Crystal; Space group; System; Theory; Result
Mg2InNbO6; R3; -; r2SCAN; "elastic modulus c11 293 GPa; elastic modulus c12 126 GPa; elastic modulus c13 97.1 GPa; elastic modulus c33 263 GPa; elastic modulus c44 78.1 GPa; elastic modulus c14 10.3 GPa"
TaV2O6; Amm2; -; r2SCAN+U; "RMS atomic displacement (O, a axis, 298 K) 0.067 Å; rms displacement of O along the b axis at 298 K 0.073 Å; O c-axis RMS displacement at 298 K 0.073 Å"
LaCoIrO6; P312; 300 K; r2SCAN+U; "phonon frequency below which 50% of the heat is carried for a grain size of 100 nm 75 cm-1; phonon frequency below which 90% of the heat is carried for a grain size of 100 nm 271 cm-1"
Lu4Zr3O12; P1; -; r2SCAN; "temperature coefficient of the conduction band edge at 300 K (fixed lattice) -0.43 meV/K; conduction band edge shift due to zero-point motion in a fixed cell -386 meV; CB edge energy shift ΔE_c at 300 K excluding lattice expansion -453 meV"
FePd3Pt2; Cmmm; -; PBEsol; "a-axis resistivity at 300 K 5.7 μΩ-cm; ρ (I ∥ b) at 300 K 8.3 μΩ-cm; c-axis resistivity at 300 K 8.0 μΩ-cm"
NiCoFeO4; Imma; -; r2SCAN+U; isochoric specific heat capacity (298 K) 0.539 J g⁻¹ K⁻¹
Zr2TiO6; P42/mnm; -; r2SCAN; "fixed-lattice el-ph contribution to dE_g/dT at 300 K -0.22 meV/K; fixed-lattice el-ph contribution to ΔE_g(ZPR) -559 meV; electron-phonon renormalization of the band gap at 300 K (fixed lattice) -578 meV"
Sn3O4; P42/mbc; -; r2SCAN; "frequency of the strongest IR mode 431 cm-1; intensity of the strongest infrared line 1749 km/mol; total intensity of the IR-active modes 5837 km/mol; largest ω_LO among the polar modes 603 cm-1"